[r2SCAN] Ni4AuZn5 in P4/mmm: ΔH_f = -0.24 eV atom⁻¹
[r2SCAN+U] MnP4O12 in P21: ΔH_f = -2.21 eV atom⁻¹
[r2SCAN+rVV10] CHKN2 in P212121: ΔH_f = -0.41 eV atom⁻¹
[r2SCAN] K2SrNb6F18 in R-3: ΔH_f = -3.15 eV atom⁻¹
[r2SCAN] BiRuO4 in Pc: ΔH_f = -1.13 eV atom⁻¹
[r2SCAN] Ti2InN in R-3m: ΔH_f = -1.17 eV atom⁻¹
[r2SCAN] BiScOsO6 in P-31c: ΔH_f = -1.89 eV atom⁻¹
[r2SCAN] HfZr12In3 in P4/mmm: ΔH_f = -0.20 eV atom⁻¹
[r2SCAN] Ca4CuZn3 in Pmm2: ΔH_f = -0.21 eV atom⁻¹
[r2SCAN] Ni4Pd5 in Immm: ΔH_f = 0.01 eV atom⁻¹
[r2SCAN] HfIr4Al3 in P4/mmm: ΔH_f = -1.03 eV atom⁻¹
[r2SCAN+rVV10] Cu2IBr3 in Pm: ΔH_f = -0.35 eV atom⁻¹